First-principles data

## Cr2Co2SiGe (space group P-3m1), 2 + 2 superlattice
DFT-PBEsol results
enthalpy of formation: -0.24 eV/atom

## Cr4BC (space group P4/nbm), 1 + 1 superlattice
mBEEF results
remark: doubtful: it includes the strain energy of another functional's geometry
enthalpy of formation: 0.08 eV/atom

## CaLaCuSe3 (space group P21/m)
SG4 results
remark: doubtful: it includes the strain energy of another functional's geometry
enthalpy of formation: -1.48 eV/atom

## AuSn4Sb (space group R-3m)
PET-OMat-S (machine-learned potential) results
enthalpy of formation: -0.02 eV/atom